{"compound": "TiMo3Se4Te4", "space_group": "Pm", "method": "rev-vdW-DF2", "min. Ti–1NN distance [angstrom]": 2.518, "maximum first-shell Ti–neighbour separation r_max [angstrom]": 2.785}
{"compound": "KMgSb", "space_group": "No. 129", "system": "(001) biaxial strain, ε = -2%", "method": "DFT-PBE", "softest optical mode frequency at q = 0 (negative if unstable) [cm⁻¹]": 74.01}
{"compound": "Pb2ZrSnO6", "space_group": "No. 123", "method": "DFT (LDA)", "reciprocal of the direction-averaged inverse hole effective mass [m_0]": 1.624}
{"compound": "Re2MoO9", "space_group": "No. 65", "method": "DFT-PBE", "heat of formation [eV atom⁻¹]": -1.67}
{"compound": "K2ZrWO6", "space_group": "No. 123", "system": "[110]–[001] shear strain: +3%", "method": "DFT-r2SCAN", "mean nearest-neighbor separation [angstrom]": 2.126, "min. O–1NN distance [angstrom]": 1.862, "maximum first-shell O–neighbour separation r_max [angstrom]": 2.017}
{"compound": "Fe10Si6C", "space_group": "P-31m", "method": "DFT-PBE", "total magnetic moment per atom [μ_B/atom]": 0.79}
{"compound": "AlBN2", "space_group": "No. 156", "system": "(0001) biaxial strain, ε = -3.6%", "method": "DFT-PBE", "a [angstrom]": 2.768, "cell parameter along the c axis [angstrom]": 4.744, "calculated density [g/cm³]": 3.472, "mean nearest-neighbor separation [angstrom]": 1.628, "min. N–1NN distance [angstrom]": 1.523, "maximum first-shell N–neighbour separation r_max [angstrom]": 1.898}
{"compound": "BaMo6S8", "space_group": "R-3", "system": "-1.5% biaxial strain in the (0001) plane", "method": "DFT-r2SCAN", "strain along the (0001) plane normal [%]": 0.588}